the gas-phase reaction NbO(OEt)3 → NbO(OEt)2 + OEt by a collision-limit estimate on ωB97M(2)//PBE0-D3(BJ) (remark: not checked against measurements) → log₁₀ of the upper-bound high-pressure-limit rate coefficient in s⁻¹ at 200 °C -29.7, log₁₀ of the upper-bound high-pressure-limit rate coefficient in s⁻¹ at 300 °C -21.1, log₁₀ of the upper-bound high-pressure-limit rate coefficient in s⁻¹ at 400 °C -15.0
RuAl (Pm-3m), free-standing 0.49 nm diameter [110] nanowire, 6 atoms per repeat, as Al3Ru3 by DFT-r2SCAN (remark: this method missed its lab check on elements' work functions; partly reconstructed from the ideal cut; magnetic here, unlike the bulk, perhaps spuriously) → work function Φ 4.17 eV
amorphous Al2O3 with 7.2 OH per nm², MoO2Cl2 adsorbed on a full inhibitor layer of (dimethylamino)trimethylsilane (bound by SiMe3(NMe2) + H* → SiC3H9* + C2H7N; 2.7 per nm²), 1.11 nm² cell by transition-state theory on HSE06-D3(BJ)//r2SCAN+rVV10 (remark: not checked against measurements; one patch of a glass that a learned potential made; the slab has a lower form; with estimated vibrations) → activation energy of non-dissociative desorption at 400 °C (Arrhenius) 0.70 eV, log10 of the rate constant for non-dissociative desorption in s⁻¹ at 250 °C 9.6, log10 of the rate constant for non-dissociative desorption in s⁻¹ at 400 °C 11.2, log10 of the rate constant for non-dissociative desorption in s⁻¹ at 550 °C 12.1
bare cobalt(0001), reaction [C2H3O2]* + Ru(tmm)(CO)3 → [C2H3O2]Ru(tmm)(CO)2* + CO (Ru(tmm)(CO)3 = tricarbonyl(trimethylenemethane)ruthenium) at a full inhibitor layer of acetic acid (bound by AcOH → C2H3O2* + ½ H2; 6.8 per nm²), lateral cell area 1.47 nm², under 10 Pa of gas by transition-state theory on rev-vdW-DF2//r2SCAN+rVV10 (remark: not checked against measurements; the separated products may be too high; with estimated vibrations) → E_a for desorption of the gaseous product (Arrhenius, 250 °C) 0.23 eV, common logarithm of k_des in s⁻¹ for the volatile product at 250 °C 12.4